First-principles data

r²SCAN gives the (010) surface of Rb2Ag(SCN)3 in P21/c (ending in Rb over N, from the bulk band edges) an electron affinity of 1.7 eV. HSE gives the Sm(NH₂SO₃)₃·H₂O (001) surface in P-1, No. 2 (terminated by O (out of SO) over half a plane of O, H, S (out of SO) and N₂HO, from the bulk band edges) (remark: 4f levels left out) an electron affinity of 2.4 eV. r²SCAN predicts that the (31-1) surface plane of calcium titanium oxide Ca₂Ti₃O₈ in C2/m, No. 12 (terminated by 2 O over Ti, from the bulk band edges) has an electron affinity of 3.6 eV. HSE predicts that the (10-1) surface plane of sodium chromium oxide NaCr₃O₈ in C2/m, No. 12 (terminated by 2 O over 2 O and Cr, from the bulk band edges) has an electron affinity of 5.2 eV. r²SCAN gives the (01-12) surface of La11Mn3C18 in R-3 (ending in LaC (out of La2C3) over LaC, C, LaC2 (out of La2C3) and C, from the bulk band edges) an electron affinity of 2.2 eV. HSE predicts that the vanadium(II) oxide (121) surface in Pmmn, No. 59 (terminated by VO over VO, from the bulk band edges) has an electron affinity of -0.1 eV. HSE gives the (01-12) surface of Sr4RuO6 in R-3c (ending in O over Sr, from the bulk band edges) an electron affinity of 2.9 eV. r²SCAN predicts that the Ca₂PO₃N (100) surface in Pnma, No. 62 (terminated by O over Ca, from the bulk band edges) has an electron affinity of -0.6 eV. HSE gives the (110) surface of V2Te2O9 in Fdd2 (ending in O over O, O, Te, VO, TeO, VO3 and 2 O, from the bulk band edges) an electron affinity of 5.4 eV. HSE predicts that the FeIn(BO₃)₂ (01-12) surface in R-3, No. 148 (terminated by half a plane of O over half a plane of B₂O₂, half a plane of O and FeIn, from the bulk band edges) has an electron affinity of 5.0 eV. r2SCAN+U predicts that the (201) surface of Mn4OF6 in P42/nmc (ending in 3 F over O, 3 F and 4 Mn, from the bulk band edges) has an electron affinity of 2.7 eV. HSE predicts that the (110) surface of Sr2TaMoO6 in I4/m (ending in Sr2O2 over O, from the bulk band edges) has an electron affinity of 0.5 eV. r2SCAN+rVV10 gives the (001) surface of MgHg4S5 in I-4m2 (ending in half a plane of Hg over S, Hg, S, Hg, S and Hg, from the bulk band edges) an electron affinity of 5.3 eV. r²SCAN gives the 14H-carborundum (10-11) surface (terminated by SiC (out of Si₃C₃) over Si, C (out of SiC), Si (out of SiC), C, Si₂C₂ (out of Si₃C₃), Si, SiC, C, Si, C, SiC₂ (out of Si₂C₂) and Si₃C₃, from the bulk band edges) an electron affinity of 3.5 eV. Experiment gives SiC (4H, P63mc) an electron affinity of 3.7 eV. HSE predicts that the (110) surface of NaS2 in I-42d (ending in S over 2 S, from the bulk band edges) has an electron affinity of 3.4 eV. r²SCAN predicts that the ZnSnAsP (011) surface in I2₁2₁2₁, No. 24 (terminated by half a plane of As over Zn, from the bulk band edges) has an electron affinity of 4.0 eV. r2SCAN+U predicts that the (100) surface of Mg7NiO8 in P4/mmm (ending in Mg3NiO4 over Mg4O4, from the bulk band edges) has an electron affinity of 1.2 eV. HSE predicts that the C₉H₇BrCuN₃O₂ (103) surface in P-1, No. 2 (terminated by 2 H over CuH, from the bulk band edges) has an electron affinity of 3.0 eV. HSE predicts that the monocalcium arsenate (010) surface in P-1, No. 2 (terminated by half a plane of H over H and O, from the bulk band edges) has an electron affinity of 2.8 eV. r2SCAN+rVV10 gives the C₄H₁₄CdCl₄N₂ (011) surface in P2₁/c, No. 14 (terminated by Cl over Cd₂Cl₂, from the bulk band edges) an electron affinity of 3.5 eV. HSE gives the Cu₂Al₂TeS₃ (11-1) surface in C2, No. 5 (terminated by Al over 2 S, from the bulk band edges) an electron affinity of 3.5 eV. HSE predicts that the rocksalt caesium fluoride (210) surface in Fm-3m, No. 225 (terminated by CsF over CsF, from the bulk band edges) has an electron affinity of -0.5 eV. HSE predicts that the Zn₃TeS₂ (010) surface in Cc, No. 9 (terminated by ZnTeS over Zn, from the bulk band edges) has an electron affinity of 3.5 eV. HSE gives the (001) surface of Ba2ZnAsN in P21/m (ending in Ba over As, from the bulk band edges) an electron affinity of 1.3 eV.